P on O's site in beta-Ga2O3 in C2/m (charge +2, spin 1/2, on the O site with 3 Ga at a mean 1.91 Å, about C1 symmetry, nucleus: O with 3 Ga at 1.84 to 1.99 Å, 2.87 Å from the atom with the most spin) was studied in HSE06 (remark: this charge is never the stable one), where its principal component of A(¹⁷O) with the smallest absolute value equals -23.5 MHz, its intermediate-magnitude principal value of the ¹⁷O hyperfine tensor equals -23.6 MHz, its largest-magnitude principal value of the ¹⁷O hyperfine tensor equals -51.2 MHz and its A_iso^core(¹⁷O) equals 7.22 MHz.
Within LC-ωPBE-D3(BJ)/SMD//B3LYP-D4, the aqueous cleavage of the In-O bond of In(OH)2(H2O)-OSn(OH)3 (a cluster model of an oxide of In, Ga, Zn or Sn, such as IGZO or ITO) by HF2⁻ (microsolvated by 3 extra waters, 1 mol/L etchant, metal binds the entering ligand first) (remark: this method missed its lab check; includes the metal's uptake of water; the metal may hold too few waters; forms with a further bridge, which can be much lower, were left out) is found to have a Gibbs free energy of association of the separated reactants into the reactant complex at 25 °C of -59.7 kJ/mol, a G(TS1) − G(separated reactants) for In–F formation at 25 °C of -38.5 kJ/mol, a ΔG(INT1) at 25 °C relative to separated reactants (scissile bond intact, incoming non-water ligand coordinated to the metal) of -97.3 kJ/mol, a Gibbs energy of the In–F bond-forming transition state (TS2) at 25 °C measured from the reactants at infinite separation of -65.4 kJ/mol, a relative Gibbs energy ΔG of INT2 (bond uncleaved, incoming non-water group bound to the metal, 25 °C, separated reactants as zero) of -97.1 kJ/mol and a relative Gibbs energy of the post-reaction complex (25 °C, separated reactants as zero) of -70.1 kJ/mol.